First-principles data

1. monoclinic CaAg2SiF8 (space group P2/m): r2SCAN shifted to the HSE06 gap index of refraction at 589 nm along a principal axis tilted 43° from a 1.49, refractive index n for 589 nm light polarised at 46° to the c axis 1.51, real part of the refractive index for E ∥ b at 589 nm 1.53
2. orthorhombic PbHfF6 (space group Cmme): r2SCAN shifted to the HSE06 gap na(589 nm) 1.69, real part of the refractive index for E ∥ b at 589 nm 1.70, index of refraction for c-polarized light (589 nm) 1.69
3. monoclinic Ca2ZrVO6 (space group C2/m): r2SCAN+U shifted to the HSE06 gap n(589 nm) at 23° from the b axis 2.14, refractive index n for 589 nm light polarised at 31° to the c axis 2.15, index of refraction at 589 nm along a principal axis tilted 56° from a 2.24
4. Ba2ErCl7 (space group P21/c): r2SCAN+rVV10 shifted to the HSE06 gap index of refraction at 589 nm along a principal axis tilted 20° from a 1.81, real part of the refractive index for E ∥ b at 589 nm 1.83, refractive index n for 589 nm light polarised at 21° to the c axis 1.83
5. Pt2TiS6 (space group C2/m): r2SCAN+rVV10 shifted to the HSE06 gap real part of the refractive index for E ∥ b at 589 nm 2.84, index of refraction at 589 nm along a principal axis tilted 13° from a 3.49, refractive index n for 589 nm light polarised at 39° to the c axis 4.63
6. triclinic TlHg2PuBr8 (space group P-1): r2SCAN+rVV10 shifted to the HSE06 gap n(589 nm) at 21° from the b axis 1.91, refractive index (589 nm, nearly ⊥ bc plane) 1.98, refractive index n for 589 nm light polarised at 6° to the c axis 2.12
7. monoclinic RbCeAlS4 (space group P21/m): r2SCAN+rVV10 shifted to the HSE06 gap refractive index n for 589 nm light polarised at 9° to the c axis 2.76, refractive index (589 nm, nearly ⊥ bc plane) 3.13, real part of the refractive index for E ∥ b at 589 nm 3.43
8. triclinic NaMnBr5 (space group P-1): r2SCAN+U+rVV10 shifted to the HSE06 gap refractive index n for 589 nm light polarised at 48° to the c axis 1.32, n(589 nm) at 33° from the b axis 1.54, refractive index n for 589 nm light polarised at 45° to the c axis 1.80
9. orthorhombic RbMgScO3 (space group Cmcm): r2SCAN shifted to the HSE06 gap na(589 nm) 1.80, real part of the refractive index for E ∥ b at 589 nm 1.86, index of refraction for c-polarized light (589 nm) 1.80
10. triclinic Br3Cl (space group P-1): r2SCAN+rVV10 shifted to the HSE06 gap n(589 nm) at 50° from the b axis 1.63, refractive index n for 589 nm light polarised at 47° to the c axis 2.62, refractive index n for 589 nm light polarised at 45° to the c axis 2.75
11. orthorhombic YScS3 (space group Pnma): r2SCAN shifted to the HSE06 gap na(589 nm) 2.97, real part of the refractive index for E ∥ b at 589 nm 3.05, index of refraction for c-polarized light (589 nm) 3.01
12. monoclinic Na5SnAs3 (space group P21/c): r2SCAN shifted to the HSE06 gap real part of the refractive index for E ∥ b at 589 nm 3.29, refractive index n for 589 nm light polarised at 52° to the c axis 3.59, index of refraction at 589 nm along a principal axis tilted 21° from a 3.85